First-principles data

rhombohedral Ag3SCl (R32) by hybrid DFT (HSE06) → computed band gap Eg 1.5 eV
half-Heusler NbFeBi by hybrid DFT (HSE06) → computed band gap Eg 1.4 eV
orthorhombic UTc2 intermetallic (Cmcm) by DFT (r2SCAN) → computed band gap Eg 0.0 eV
orthorhombic Ba2CdO3 (barium cadmium oxide) (Cmcm) by hybrid DFT (HSE06) → computed band gap Eg 3.7 eV